Computed values

## cubic indium(III) phosphide [F-43m, cubic], V_P-N_P, charge state 0, total spin 1/2, approximate point group C1
DD-PBE0 on HSE06 geometries results
remark: this charge is never the stable one
integrated spin density summed over all In sites: 0.57 electrons
integrated spin density summed over all N sites: 0.09 electrons
integrated spin density summed over all P sites: 0.34 electrons